Computed values

PW91 predicts that CuTaO3 (R-3c) has a hole conductivity effective mass (directional harmonic mean) of 2.853 m_e.
revPBE predicts that PbSrTi2O6 (I-42m) (remark: doubtful) has a hole conductivity effective mass (directional harmonic mean) of 1.628 m_e.
Experiment gives unstrained Bi2Se3 (R-3m) a hole mass of 0.12 m_e. PBE+D3(BJ) predicts that Bi2Se3 (Pnma) (-4.5% equibiaxial strain in (010), other strain components zero) has a hole conductivity effective mass (directional harmonic mean) of 0.843 m_e, a strain energy of 36.95 meV/atom and an average in-plane stress (tensile positive) of -5.463 GPa.
PBEsol predicts that Hf3TiO8 (I-42m) has a hole conductivity effective mass (directional harmonic mean) of 1.579 m_e.
AM05 gives α-Ga2O3 (R-3c) a hole conductivity effective mass (directional harmonic mean) of 1.363 m_e.
LDA gives As2S3 (P-1) (-2.25% [100] uniaxial strain) a hole conductivity effective mass (directional harmonic mean) of 1.342 m_e.
SCAN predicts that pyrite-type HAlO2 (+2.4% [001] uniaxial strain) has a hole conductivity effective mass (directional harmonic mean) of 1.122 m_e, a strain energy of 4.580 meV/atom and a uniaxial stress (+ tensile, − compressive) of 9.683 GPa.
In experiments on C (diamond, Fd-3m), the hole mass is 1.1 m_e (single crystal, effective mass from Hall data, natural p-type, Hall measurements). PBE predicts that C (Fd-3m) (-3% biaxial strain in the (001) plane) has a hole conductivity effective mass (directional harmonic mean) of 0.327 m_e, a strain energy of 40.01 meV/atom and an average in-plane stress (tensile positive) of -38.50 GPa.